Formula, Symmetry, Case, Functional, Remark, Result
Al2Ga2La3Cl, "Cm, No. 8", +1.6% uniaxial strain along [010], DFT-PBEsol, -, "density of states within about 0.4 eV of the Fermi level 0.436 states/eV per atom; energy relative to the unstrained cell 1.866 meV/atom; uniaxial stress, positive in tension 1.657 GPa"
Ba3IrMn2O9, R3m, "-4.5% biaxial strain in the (0001) plane, other dimensions held", RPBE, doubtful, density of states within about 0.4 eV of the Fermi level 0.300 states/eV per atom; spin polarisation near the Fermi level -34.17 %
Al6CuAuHf4, "C2/m, No. 12", -, DFT (LDA), -, density of states within about 0.4 eV of the Fermi level 0.654 states/eV per atom
Si7C6Ge, R3m, at 1 GPa, rSCAN, doubtful, density of states within about 0.4 eV of the Fermi level 0.114 states/eV per atom
Sn2Cu2AgNi3, "Cmmm, No. 65", +1.6% biaxial strain in the (100) plane, DFT (LDA), -, density of states within about 0.4 eV of the Fermi level 0.519 states/eV per atom
triiron tetraselenide, "C2/m, No. 12", no spin, DFT-PBE, -, density of states within about 0.4 eV of the Fermi level 0.904 states/eV per atom
Al4HfZrC5, R3m, -, DFT-PBEsol, -, density of states within about 0.4 eV of the Fermi level 0.167 states/eV per atom
HfW2TaS8, "P-6m2, No. 187", -, PBE+D3(BJ), -, density of states within about 0.4 eV of the Fermi level 0.270 states/eV per atom
Si4Ge2CSn, "P3m1, No. 156", P3m1 order with 31% unlike pairs, DFT-r2SCAN, -, density of states within about 0.4 eV of the Fermi level 0.157 states/eV per atom
Ru8Nb4TaTi3, "P4mm, No. 99", at 4 GPa, PBE+SOC, -, density of states within about 0.4 eV of the Fermi level 0.769 states/eV per atom
cobalt aluminide, "R-3m, No. 166", spins alternating (11-20) planes, DFT-PBE, -, density of states within about 0.4 eV of the Fermi level 1.086 states/eV per atom; largest spin moment on one atom 0.000 μB; energy relative to the ferromagnetic start 19.82 meV per Co atom
Ni2Co4Hf3Si6, "F222, No. 22", +0.5% biaxial strain in the (001) plane, DFT-PBEsol, -, "density of states within about 0.4 eV of the Fermi level 0.631 states/eV per atom; energy relative to the unstrained cell 0.801 meV/atom; mean in-plane stress, positive in tension 1.944 GPa"
Ni2CoMn, "Pmmm, No. 47", -3.6% uniaxial strain along [100], revPBE, -, density of states within about 0.4 eV of the Fermi level 1.239 states/eV per atom; largest spin moment on one atom 2.714 μB
Mo3ReS6Se2, Cm, -, PBE+D3(BJ), -, density of states within about 0.4 eV of the Fermi level 0.232 states/eV per atom
Pb3Ba, "R-3m, No. 166", +2% uniaxial strain along [0001], TPSS, -, "density of states within about 0.4 eV of the Fermi level 0.509 states/eV per atom; energy relative to the unstrained cell 2.418 meV/atom; uniaxial stress, positive in tension 1.141 GPa"
SrHfBi2Sb2, Aem2, +3% biaxial strain in the (100) plane, DFT-PBEsol, -, "density of states within about 0.4 eV of the Fermi level 0.564 states/eV per atom; mean in-plane stress, positive in tension 2.822 GPa"